Relaxed structures from a DFT study of these cases, among others:
- the reaction N(surface) + 3 HF(g) → 3 F(surface) + NH3(g) on GaN(10-10), with one F on each top Ga and one H on each top N, after replacing 1.0 N per nm² by 3 F each
- the reaction N(surface) + 3/2 F2(g) → 3 F(surface) + 1/2 N2(g) on GaN(10-10), with one F on each top Ga and one H on each top N, after replacing 1.0 N per nm² by 3 F each
- the removal of one surface atom as GaF3(g) on GaN(10-10), with one F on each top Ga and one H on each top N, after replacing 1.0 N per nm² by 3 F each
- the reaction N(surface) + 3 HF(g) → 3 F(surface) + NH3(g) on GaN(10-10), with one F on each top Ga and one H on each top N, after replacing 2.0 N per nm² by 3 F each
- the reaction N(surface) + 3/2 F2(g) → 3 F(surface) + 1/2 N2(g) on GaN(10-10), with one F on each top Ga and one H on each top N, after replacing 2.0 N per nm² by 3 F each
- the removal of one surface atom as GaF3(g) on GaN(10-10), with one F on each top Ga and one H on each top N, after replacing 2.0 N per nm² by 3 F each
- the reaction N(surface) + 3 HF(g) → 3 F(surface) + NH3(g) on GaN(10-10), with one F on each top Ga and one H on each top N, after replacing 3.0 N per nm² by 3 F each
- the reaction N(surface) + 3/2 F2(g) → 3 F(surface) + 1/2 N2(g) on GaN(10-10), with one F on each top Ga and one H on each top N, after replacing 3.0 N per nm² by 3 F each

They can include metastable forms and reference structures, such as a clean host or a free molecule. Learned potentials proposed many of the starting structures, and made any amorphous part.

The surface at one coverage (F15Ga48H12N47), relaxed in r2SCAN+rVV10 with the first 60 atoms held:
122
Lattice="10.8451 0 0 -4.9375 9.0948 0 0 0 32" pbc="T T F"
F 1.775 0.061 2
F 4.566 1.577 2.001
F 7.358 3.093 2.001
F -0.695 4.609 2
F 2.098 6.124 2
F 4.889 7.641 2
H 8.356 1.256 2.646
H 0.303 2.772 2.646
H 3.095 4.287 2.646
H 5.887 5.803 2.646
H -2.166 7.319 2.646
H 0.626 8.835 2.646
Ga 1.409 0.735 3.594
N 8.537 0.923 3.599
Ga 4.201 2.25 3.594
N 0.484 2.439 3.599
Ga 6.993 3.766 3.594
N 3.276 3.954 3.599
Ga -1.06 5.282 3.594
N 6.068 5.47 3.599
Ga 1.732 6.798 3.594
N -1.985 6.986 3.599
Ga 4.524 8.314 3.594
N 0.807 8.502 3.599
Ga 6.811 0.772 4.478
N 3.098 0.953 4.52
Ga -1.242 2.288 4.478
N 5.89 2.469 4.52
Ga 1.55 3.803 4.478
N -2.163 3.984 4.52
Ga 4.343 5.319 4.478
N 0.629 5.5 4.52
Ga -3.711 6.835 4.478
N 3.421 7.016 4.52
Ga -0.918 8.351 4.478
N -4.632 8.532 4.52
Ga 0 0 6.345
N 7.122 0.199 6.311
Ga 2.792 1.516 6.345
N -0.931 1.714 6.311
Ga 5.585 3.031 6.345
N 1.862 3.23 6.311
Ga -2.469 4.547 6.345
N 4.654 4.746 6.312
Ga 0.324 6.063 6.345
N -3.399 6.262 6.311
Ga 3.116 7.579 6.345
N -0.607 7.778 6.311
Ga 5.423 0 7.237
Ga 8.214 1.516 7.238
Ga 0.162 3.032 7.237
Ga 2.954 4.548 7.237
Ga 5.746 6.063 7.238
Ga -2.307 7.579 7.237
N 1.7 0.198 7.264
N 4.492 1.714 7.264
N 7.284 3.23 7.265
N -0.769 4.745 7.264
N 2.024 6.261 7.264
N 4.816 7.777 7.264
Ga 1.378 0.755 9.086
N 8.523 0.963 9.066
Ga 4.186 2.281 9.086
N 0.458 2.472 9.083
Ga 6.989 3.787 9.09
N 3.25 3.986 9.074
Ga -1.075 5.301 9.098
N 6.054 5.502 9.075
Ga 1.724 6.83 9.092
N -2.002 7.021 9.074
Ga 4.5 8.341 9.101
N 0.792 8.541 9.063
Ga 6.824 0.737 10.043
N 3.088 0.963 10.009
Ga 9.608 2.251 10.025
N 5.884 2.466 9.998
Ga 1.548 3.798 9.991
N 8.684 3.976 10.031
Ga 4.34 5.316 9.983
N 0.629 5.509 10.01
Ga -3.703 6.824 9.995
N 3.416 7.015 10.019
Ga -0.901 8.354 9.963
N 6.208 8.539 10.029
N 7.147 0.204 11.808
Ga 2.671 1.532 11.79
Ga 5.614 3.091 11.778
N 1.834 3.238 11.839
N 4.647 4.729 11.808
Ga 0.347 6.094 11.834
N -3.381 6.256 11.821
N -0.618 7.763 11.78
N -0.919 1.706 11.895
Ga 8.371 4.553 11.861
Ga 3.083 7.649 11.857
Ga 5.894 9.084 11.876
H -0.004 8.455 12.227
F 4.403 1.816 12.546
N 1.752 0.158 12.723
Ga 8.149 1.473 12.726
N 7.258 3.19 12.718
Ga 2.969 4.532 12.749
N -0.739 4.766 12.703
Ga 5.762 6.027 12.736
N 2.046 6.239 12.719
N 4.836 7.707 12.716
Ga 0.125 3.055 12.788
Ga -2.283 7.55 12.752
H 1.548 0.427 13.691
H 7.099 3.529 13.673
H -0.944 5.078 13.658
H 1.889 6.512 13.692
H 4.753 8.011 13.692
F 6.163 5.344 14.314
F -1.789 6.931 14.331
F 8.438 0.7 14.419
F 0.773 2.356 14.392
F 3.237 4.015 14.402
F -1.543 2.973 14.482
F 5.909 9.082 14.915
Ga -0.822 1.516 15.343
F 9.875 1.765 17.039

The surface at one coverage (F18Ga48H12N46), relaxed in r2SCAN+rVV10 with the first 60 atoms held:
124
Lattice="10.8451 0 0 -4.9375 9.0948 0 0 0 32" pbc="T T F"
F 1.775 0.061 2
F 4.566 1.577 2.001
F 7.358 3.093 2.001
F -0.695 4.609 2
F 2.098 6.124 2
F 4.889 7.641 2
H 8.356 1.256 2.646
H 0.303 2.772 2.646
H 3.095 4.287 2.646
H 5.887 5.803 2.646
H -2.166 7.319 2.646
H 0.626 8.835 2.646
Ga 1.409 0.735 3.594
N 8.537 0.923 3.599
Ga 4.201 2.25 3.594
N 0.484 2.439 3.599
Ga 6.993 3.766 3.594
N 3.276 3.954 3.599
Ga -1.06 5.282 3.594
N 6.068 5.47 3.599
Ga 1.732 6.798 3.594
N -1.985 6.986 3.599
Ga 4.524 8.314 3.594
N 0.807 8.502 3.599
Ga 6.811 0.772 4.478
N 3.098 0.953 4.52
Ga -1.242 2.288 4.478
N 5.89 2.469 4.52
Ga 1.55 3.803 4.478
N -2.163 3.984 4.52
Ga 4.343 5.319 4.478
N 0.629 5.5 4.52
Ga -3.711 6.835 4.478
N 3.421 7.016 4.52
Ga -0.918 8.351 4.478
N -4.632 8.532 4.52
Ga 0 0 6.345
N 7.122 0.199 6.311
Ga 2.792 1.516 6.345
N -0.931 1.714 6.311
Ga 5.585 3.031 6.345
N 1.862 3.23 6.311
Ga -2.469 4.547 6.345
N 4.654 4.746 6.312
Ga 0.324 6.063 6.345
N -3.399 6.262 6.311
Ga 3.116 7.579 6.345
N -0.607 7.778 6.311
Ga 5.423 0 7.237
Ga 8.214 1.516 7.238
Ga 0.162 3.032 7.237
Ga 2.954 4.548 7.237
Ga 5.746 6.063 7.238
Ga -2.307 7.579 7.237
N 1.7 0.198 7.264
N 4.492 1.714 7.264
N 7.284 3.23 7.265
N -0.769 4.745 7.264
N 2.024 6.261 7.264
N 4.816 7.777 7.264
Ga 1.374 0.765 9.083
N 8.541 0.965 9.081
Ga 4.163 2.291 9.081
N 0.456 2.478 9.092
Ga 6.995 3.812 9.089
N 3.246 3.995 9.079
Ga -1.067 5.291 9.101
N 6.038 5.506 9.082
Ga 1.727 6.802 9.101
N -2.002 7.013 9.072
Ga 4.525 8.336 9.099
N 0.79 8.523 9.062
Ga 6.797 0.808 9.819
N 3.088 0.96 9.977
N 5.886 2.474 9.99
N 8.677 3.981 10.023
Ga 4.337 5.285 10.029
N 0.634 5.493 10.004
Ga -3.703 6.823 10.001
N 3.427 7.028 10.026
Ga -0.922 8.353 9.968
N -4.633 8.539 10.023
Ga -1.218 2.277 10.091
Ga 1.558 3.776 10.063
F 7.155 0.104 11.553
Ga 2.698 1.532 11.783
Ga 5.604 3.064 11.807
Ga 0.332 6.046 11.833
N 7.446 6.228 11.822
N -0.626 7.727 11.763
Ga 0.023 0.061 11.866
N -0.885 1.737 11.911
N 1.901 3.233 11.882
Ga 8.382 4.531 11.867
N 4.626 4.711 11.871
Ga 3.188 7.523 11.872
F 4.55 1.57 12.344
H -0.081 8.423 12.272
N 1.797 0.111 12.664
N 7.26 3.164 12.713
N -0.755 4.737 12.7
Ga 5.748 6.033 12.71
N 2.012 6.326 12.681
Ga -2.285 7.516 12.741
N 4.886 7.755 12.711
Ga 2.896 4.531 13.032
Ga 0.276 3.089 13.14
Ga 8.519 1.785 13.184
H 1.588 0.514 13.597
H -0.947 5.11 13.638
H 1.845 6.609 13.649
H 7.028 3.45 13.683
H 4.66 8.023 13.672
F 7.991 0.261 13.927
F 3.885 3.25 14.161
F 0.814 1.772 14.273
F 1.416 4.285 14.257
F -1.843 6.914 14.339
F -1.452 2.81 14.413
F 6.282 5.475 14.391
F 3.854 5.623 14.447
F 6.238 3.077 15.245
Ga 4.955 4.304 15.361
F 4.52 4.694 16.977

The surface at one coverage (F21Ga48H12N45), relaxed in r2SCAN+rVV10 with the first 60 atoms held:
126
Lattice="10.8451 0 0 -4.9375 9.0948 0 0 0 32" pbc="T T F"
F 1.775 0.061 2
F 4.566 1.577 2.001
F 7.358 3.093 2.001
F -0.695 4.609 2
F 2.098 6.124 2
F 4.889 7.641 2
H 8.356 1.256 2.646
H 0.303 2.772 2.646
H 3.095 4.287 2.646
H 5.887 5.803 2.646
H -2.166 7.319 2.646
H 0.626 8.835 2.646
Ga 1.409 0.735 3.594
N 8.537 0.923 3.599
Ga 4.201 2.25 3.594
N 0.484 2.439 3.599
Ga 6.993 3.766 3.594
N 3.276 3.954 3.599
Ga -1.06 5.282 3.594
N 6.068 5.47 3.599
Ga 1.732 6.798 3.594
N -1.985 6.986 3.599
Ga 4.524 8.314 3.594
N 0.807 8.502 3.599
Ga 6.811 0.772 4.478
N 3.098 0.953 4.52
Ga -1.242 2.288 4.478
N 5.89 2.469 4.52
Ga 1.55 3.803 4.478
N -2.163 3.984 4.52
Ga 4.343 5.319 4.478
N 0.629 5.5 4.52
Ga -3.711 6.835 4.478
N 3.421 7.016 4.52
Ga -0.918 8.351 4.478
N -4.632 8.532 4.52
Ga 0 0 6.345
N 7.122 0.199 6.311
Ga 2.792 1.516 6.345
N -0.931 1.714 6.311
Ga 5.585 3.031 6.345
N 1.862 3.23 6.311
Ga -2.469 4.547 6.345
N 4.654 4.746 6.312
Ga 0.324 6.063 6.345
N -3.399 6.262 6.311
Ga 3.116 7.579 6.345
N -0.607 7.778 6.311
Ga 5.423 0 7.237
Ga 8.214 1.516 7.238
Ga 0.162 3.032 7.237
Ga 2.954 4.548 7.237
Ga 5.746 6.063 7.238
Ga -2.307 7.579 7.237
N 1.7 0.198 7.264
N 4.492 1.714 7.264
N 7.284 3.23 7.265
N -0.769 4.745 7.264
N 2.024 6.261 7.264
N 4.816 7.777 7.264
Ga 1.403 0.778 9.095
N 8.511 0.961 9.09
Ga 4.171 2.27 9.082
N 0.468 2.483 9.098
Ga 6.955 3.771 9.083
N 3.259 3.993 9.09
Ga -1.043 5.319 9.078
N 6.041 5.494 9.08
Ga 1.731 6.843 9.072
N -1.992 7.023 9.081
Ga 4.489 8.341 9.092
N 0.778 8.543 9.098
N -2.151 3.973 9.894
Ga 7.121 6.859 9.861
N 3.099 0.962 10.029
Ga 9.613 2.256 10.043
N 5.86 2.457 9.973
Ga 1.571 3.793 10.044
Ga 4.35 5.31 10.041
N 0.66 5.518 9.961
N 3.409 7.016 10.01
N -4.634 8.536 9.967
Ga 6.817 0.76 10.055
Ga -0.92 8.337 10.055
H 8.533 4.248 10.862
Ga 0.348 6.126 11.749
F 7.395 6.325 11.661
Ga 5.561 3.027 11.781
Ga 3.065 7.592 11.843
Ga 5.909 9.047 11.814
N 7.091 0.204 11.893
Ga 2.811 1.518 11.869
N 9.914 1.679 11.875
N 1.894 3.25 11.91
N 4.721 4.73 11.861
N -0.67 7.707 11.884
F 7.415 3.037 12.09
F -0.603 4.548 12.115
N 1.723 0.129 12.634
N 4.809 7.703 12.601
N 4.571 1.685 12.748
N 1.985 6.192 12.719
Ga 0.195 2.895 12.806
Ga 3.052 4.591 12.881
Ga 0.421 8.995 12.94
Ga 8.281 1.34 12.953
Ga 5.595 6.033 13.121
Ga -2.238 7.585 13.147
H 4.649 8.13 13.531
H 1.511 0.434 13.587
H 1.835 6.611 13.646
H 4.386 2.011 13.7
F 6.621 4.631 13.896
F -1.806 5.838 13.875
F 6.937 7.101 14.062
F 9.189 0.497 14.271
F -0.884 3.498 14.281
F 4.179 5.622 14.281
F 1.396 8.414 14.319
F -1.209 8.552 14.339
F 1.127 2.168 14.385
F 7.664 2.462 14.401
H 2.047 2.809 14.53
F 2.949 3.501 14.482
Ga 8.286 4.251 14.679
F 8.205 4.6 16.359

The surface at one coverage (F24Ga48H12N44), relaxed in r2SCAN+rVV10 with the first 60 atoms held:
128
Lattice="10.8451 0 0 -4.9375 9.0948 0 0 0 32" pbc="T T F"
F 1.775 0.061 2
F 4.566 1.577 2.001
F 7.358 3.093 2.001
F -0.695 4.609 2
F 2.098 6.124 2
F 4.889 7.641 2
H 8.356 1.256 2.646
H 0.303 2.772 2.646
H 3.095 4.287 2.646
H 5.887 5.803 2.646
H -2.166 7.319 2.646
H 0.626 8.835 2.646
Ga 1.409 0.735 3.594
N 8.537 0.923 3.599
Ga 4.201 2.25 3.594
N 0.484 2.439 3.599
Ga 6.993 3.766 3.594
N 3.276 3.954 3.599
Ga -1.06 5.282 3.594
N 6.068 5.47 3.599
Ga 1.732 6.798 3.594
N -1.985 6.986 3.599
Ga 4.524 8.314 3.594
N 0.807 8.502 3.599
Ga 6.811 0.772 4.478
N 3.098 0.953 4.52
Ga -1.242 2.288 4.478
N 5.89 2.469 4.52
Ga 1.55 3.803 4.478
N -2.163 3.984 4.52
Ga 4.343 5.319 4.478
N 0.629 5.5 4.52
Ga -3.711 6.835 4.478
N 3.421 7.016 4.52
Ga -0.918 8.351 4.478
N -4.632 8.532 4.52
Ga 0 0 6.345
N 7.122 0.199 6.311
Ga 2.792 1.516 6.345
N -0.931 1.714 6.311
Ga 5.585 3.031 6.345
N 1.862 3.23 6.311
Ga -2.469 4.547 6.345
N 4.654 4.746 6.312
Ga 0.324 6.063 6.345
N -3.399 6.262 6.311
Ga 3.116 7.579 6.345
N -0.607 7.778 6.311
Ga 5.423 0 7.237
Ga 8.214 1.516 7.238
Ga 0.162 3.032 7.237
Ga 2.954 4.548 7.237
Ga 5.746 6.063 7.238
Ga -2.307 7.579 7.237
N 1.7 0.198 7.264
N 4.492 1.714 7.264
N 7.284 3.23 7.265
N -0.769 4.745 7.264
N 2.024 6.261 7.264
N 4.816 7.777 7.264
Ga 1.403 0.745 9.107
N 8.5 0.948 9.067
Ga 4.196 2.283 9.106
N 0.474 2.456 9.09
Ga 6.968 3.787 9.107
N 3.275 3.999 9.067
Ga -1.066 5.293 9.106
N 6.03 5.495 9.067
Ga 1.728 6.83 9.106
N -1.995 7.004 9.09
Ga 4.5 8.335 9.106
N 0.808 8.547 9.066
Ga 9.584 2.306 9.893
Ga 1.546 3.829 9.893
Ga 7.115 6.852 9.892
Ga -0.923 8.376 9.891
N 3.099 0.962 10.015
N 5.898 2.452 10.002
N 8.673 3.989 10.014
N 0.631 5.51 10.014
N 3.43 7 10.002
N 6.205 8.536 10.016
Ga 6.831 0.736 10.098
Ga 4.361 5.283 10.098
F 9.629 1.393 11.544
F 2.285 3.297 11.544
F 7.165 5.94 11.541
F -0.181 7.837 11.54
Ga 5.596 3.004 11.833
F -0.208 3.709 11.821
Ga 3.131 7.553 11.832
F -2.672 8.261 11.832
N 7.157 0.139 11.931
Ga 2.826 1.195 11.943
Ga -2.224 4.348 11.941
N 4.685 4.685 11.931
Ga 0.357 5.753 11.939
Ga -4.694 8.896 11.943
N 4.552 1.578 12.646
N 7.361 3.108 12.645
N 2.083 6.13 12.645
N 4.896 7.653 12.646
N 1.176 1.164 12.863
H 0.691 2.059 12.916
N -1.288 5.704 12.87
H -1.773 6.597 12.937
Ga 5.599 0.068 13.145
Ga 8.068 1.411 13.146
Ga 3.121 4.613 13.145
Ga 5.594 5.953 13.145
H 4.27 1.937 13.567
H 7.213 3.539 13.567
H 1.803 6.489 13.567
H 4.748 8.084 13.568
F 9.397 0.728 14.079
F 2.971 3.126 14.081
F 6.933 5.288 14.078
F 0.488 7.677 14.078
F 3.313 0.145 14.426
F 6.673 1.03 14.414
F -1.588 3.335 14.402
F 0.864 4.664 14.404
F 4.201 5.576 14.413
F -4.073 7.91 14.424
Ga 1.556 0.461 14.662
Ga -0.892 4.978 14.655
F 1.063 1.37 16.035
F -1.368 5.855 16.054

The surface at one coverage (F30Ga48H12N42), relaxed in r2SCAN+rVV10 with the first 60 atoms held:
132
Lattice="10.8451 0 0 -4.9375 9.0948 0 0 0 32" pbc="T T F"
F 1.775 0.061 2
F 4.566 1.577 2.001
F 7.358 3.093 2.001
F -0.695 4.609 2
F 2.098 6.124 2
F 4.889 7.641 2
H 8.356 1.256 2.646
H 0.303 2.772 2.646
H 3.095 4.287 2.646
H 5.887 5.803 2.646
H -2.166 7.319 2.646
H 0.626 8.835 2.646
Ga 1.409 0.735 3.594
N 8.537 0.923 3.599
Ga 4.201 2.25 3.594
N 0.484 2.439 3.599
Ga 6.993 3.766 3.594
N 3.276 3.954 3.599
Ga -1.06 5.282 3.594
N 6.068 5.47 3.599
Ga 1.732 6.798 3.594
N -1.985 6.986 3.599
Ga 4.524 8.314 3.594
N 0.807 8.502 3.599
Ga 6.811 0.772 4.478
N 3.098 0.953 4.52
Ga -1.242 2.288 4.478
N 5.89 2.469 4.52
Ga 1.55 3.803 4.478
N -2.163 3.984 4.52
Ga 4.343 5.319 4.478
N 0.629 5.5 4.52
Ga -3.711 6.835 4.478
N 3.421 7.016 4.52
Ga -0.918 8.351 4.478
N -4.632 8.532 4.52
Ga 0 0 6.345
N 7.122 0.199 6.311
Ga 2.792 1.516 6.345
N -0.931 1.714 6.311
Ga 5.585 3.031 6.345
N 1.862 3.23 6.311
Ga -2.469 4.547 6.345
N 4.654 4.746 6.312
Ga 0.324 6.063 6.345
N -3.399 6.262 6.311
Ga 3.116 7.579 6.345
N -0.607 7.778 6.311
Ga 5.423 0 7.237
Ga 8.214 1.516 7.238
Ga 0.162 3.032 7.237
Ga 2.954 4.548 7.237
Ga 5.746 6.063 7.238
Ga -2.307 7.579 7.237
N 1.7 0.198 7.264
N 4.492 1.714 7.264
N 7.284 3.23 7.265
N -0.769 4.745 7.264
N 2.024 6.261 7.264
N 4.816 7.777 7.264
N 0.47 2.461 9.028
N 3.28 3.987 9.027
N 6.078 5.451 9.021
N -2.014 7 9.026
N 0.796 8.525 9.028
Ga 1.418 0.761 9.139
N 8.52 0.954 9.058
Ga 6.995 3.763 9.146
Ga 1.705 6.805 9.139
Ga 4.513 8.334 9.139
Ga 4.191 2.276 9.156
Ga -1.077 5.304 9.156
Ga 6.791 0.78 9.882
Ga -1.238 2.309 9.882
Ga 1.573 3.806 9.855
Ga -0.932 8.333 9.855
Ga 4.391 5.372 9.955
Ga 7.064 6.824 9.955
N 3.128 0.91 10.129
N 5.896 2.453 10.131
N -2.153 3.972 10.132
N 0.648 5.452 10.129
N 3.387 7.01 10.067
N -4.608 8.558 10.068
F 5.556 6.413 11.343
F 1.768 2.838 11.39
F 4.188 4.293 11.422
F -2.765 6.407 11.421
F -0.225 7.645 11.39
F -0.806 1.508 11.462
F 2.288 9.075 11.462
Ga 5.59 2.924 12.041
Ga -2.381 4.486 12.042
Ga 3.247 7.435 11.979
Ga 5.957 8.906 11.98
Ga 2.849 1.32 12.055
Ga 0.455 5.909 12.055
H 6.215 5.198 12.57
N 6.694 4.317 12.778
N 1.804 6.821 13.049
N 4.469 8.415 13.04
N 1.348 0.691 13.05
F 6.471 1.579 13.073
N 4.07 2.361 13.057
F 9.117 3.014 13.072
F 1.215 4.314 13.125
N -1.084 5.456 13.06
F -1.173 8.904 13.126
H 8.943 0.174 13.36
F 4.25 5.81 13.408
F 6.775 7.183 13.407
H 0.868 1.5 13.468
H 3.588 3.152 13.497
H -1.485 6.291 13.498
H 1.387 7.664 13.468
Ga 4.829 1.182 14.346
Ga -0.504 4.174 14.346
Ga 5.13 7.201 14.449
Ga 2.377 5.655 14.48
Ga -2.919 8.668 14.478
Ga 6.772 4.173 14.668
F 0.057 2.658 15.007
F 0.857 8.975 14.999
F 3.118 4.17 15.063
F -2.083 7.238 15.07
F 3.159 0.863 15.337
F 5.816 2.772 15.323
F 8.465 4.21 15.323
F 0.676 5.402 15.337
F 5.965 5.66 15.387
F 3.506 6.955 15.44
F 6.217 8.43 15.439
